Compound  Space group  System  Functional  Remark  Result  expt.
SnCo2Cr  Fm-3m, cubic  -  MACE-MPA-0 (machine-learned potential)  -  K0 156 GPa  -
Ag2CoLa4  C2/m, monoclinic  at 6 GPa  HSE  -  theoretical band-gap energy 0.00 eV  -
Ni2Cr3Y  P6/mmm, hexagonal  -  GGA-PBEsol  -  formation energy per atom 0.10 eV/atom  -
Al3Ir2RuSc3  P-62m, hexagonal  -  GGA-PBEsol  doubtful  density of states within about 0.2 eV of the Fermi energy 0.774 states/eV per atom  -
InCu2Ca  R-3m, rhombohedral  -  DFT-LDA  without LO-TO splitting  ω_max(Γ) 222 1/cm  -
NaAlSiO4  I-4  I-4 order with 33% unlike pairs  GGA-PBEsol  -  total energy with respect to the I-4 configuration with 100% unlike-atom pairs 87.94 meV/atom  -
BaAs2H8  C2/m  -  HSE06+D3  doubtful: it relaxed to a cell whose proportions differ from the given one's by over 8%  theoretical band-gap energy 2.78 eV  -
TiCuCdSe4  I-4, tetragonal  -  MACE-MPA-0 (machine-learned potential)  doubtful: it relaxed to a cell whose proportions differ from the given one's by over 8%; without LO-TO splitting  ω_max(Γ) 280 1/cm  -
CuBS2  P21  -0.75% uniaxial strain along [001]  mBJ  doubtful  reciprocal of the direction-averaged inverse hole effective mass 2.078 mₑ  -
2H-AlCuO2  P63/mmc, hexagonal  -  SCAN+rVV10  -  conduction-band effective mass 0.71 mₑ  -
PtWS3Se  Pm, monoclinic  -  RPA@r2SCAN  -  formation energy per atom -0.39 eV/atom  -
NbO  I-4m2  -  rSCAN  doubtful: it includes the strain energy of another functional's geometry  formation energy per atom -1.69 eV/atom  NbO (Pm-3m): formation enthalpy = -98 kcal/mol, or -2.12 eV/atom (298 K)
MoHgBa2O6  Fm-3m, cubic  -  vdW-DF3-opt1  -  polycrystalline shear modulus in the Voigt-Reuss-Hill approximation 34.40 GPa; Hill Young's modulus EH 94.69 GPa; C11 173.3 GPa; C12 104.4 GPa; C44 34.38 GPa  -
Au4PtSc5  P4/mmm, tetragonal  -  PET-OMat-S (machine-learned potential)  -  formation energy per atom -0.89 eV/atom  -
Mn2Co3Sn  Cmmm  -  PET-OMat-S (machine-learned potential)  -  lowest optical phonon frequency at Γ (imaginary shown as negative) 106.6 1/cm  -
GaVO4  I41/a  -  r²SCAN  -  formation energy per atom -2.22 eV/atom  -
Sc3VN4  P2/c  -  optPBE-vdW  -  density of states within about 0.4 eV of the Fermi energy 0.360 states/eV per atom; maximum local spin moment 1.029 μB  -
BeNa2GeP2  P3m1, trigonal  -  r2SCAN0  -  theoretical lowest direct band-gap energy E_dir 3.301 eV; 50th-percentile optical transition energy 5.597 eV  -
Bi5GeS5  C2/m  -  GGA-PBEsol  -  density of states within about 0.4 eV of the Fermi energy 0.363 states/eV per atom  -
TiSnSe4  P-42c, tetragonal  -  PET-OMat-S (machine-learned potential)  -  volume per atom 31.2 Å^3/atom  -
TlI-type SnS  -  +0.8% uniaxial strain along [010]  HSEsol  -  50th-percentile optical transition energy 3.025 eV  -
Sc3O  P6322, hexagonal  -  r²SCAN  -  density of states within about 0.2 eV of the Fermi energy 1.260 states/eV per atom  -
C2Cl4N3P  Cmcm  at 1 GPa  rVV10  doubtful  conduction-band effective mass 3.04 mₑ  -
C10H15N3O8  P1, triclinic  -  GLLB-SC  -  theoretical lowest direct band-gap energy E_dir 6.602 eV  -
ordered In0.75Ga0.25Te  Pmmm, orthorhombic  -2.4% uniaxial strain along [010]  r²SCAN  -  volume per atom 28.8 Å^3/atom  -
ZrPbO3  Amm2, orthorhombic  -0.75% uniaxial strain along [001]  HSE  -  longest Zr–X distance (X = first-shell neighbor) 2.205 Å; mean transverse normal strain 0.180 %  -
Bi3Sn2Au6Sb  Amm2, orthorhombic  -1.6% uniaxial strain along [001]  vdW-DF2  -  density of states within about 0.4 eV of the Fermi energy 0.444 states/eV per atom  -
Ni3Fe7  C2/m, monoclinic  -  r²SCAN  -  magnetic moment 2.11 Bohr magnetons per atom  Fe0.7Ni0.3 (alloy): saturation moment per atom = 2.272 μB (2 K, mean moment, mainly bcc with minor fcc before annealing)
AuNiSb4  P4/mmm, tetragonal  -  GGA-PBEsol  -  reflectance (589 nm) 71.58 %; optical constant n at 589 nm 2.181; optical constant n at 193 nm 0.854; extinction coefficient κ (λ = 193 nm) 2.238  -
TaLaMg2O6  R-3, rhombohedral  +3% uniaxial strain along [11-20]  PET-MAD-S 1.6 (machine-learned potential)  -  volume per atom 13.0 Å^3/atom  -
Al4Mg4CaSrN8  P1, triclinic  -  HSE06+BSE  -  real part of the complex refractive index at 589 nm with excitonic effects 2.340  -
Cd6BeTe7  R3, rhombohedral  on the lattice of BeHg6Te7  GGA-PBEsol  -  C33 71.99 GPa; C44 14.80 GPa; isotropic Poisson ratio (VRH) 0.319; longitudinal wave speed cL in a polycrystal 3.311 km/s; isotropic aggregate VS 1.709 km/s; ΘD (elastic) 178.8 K  -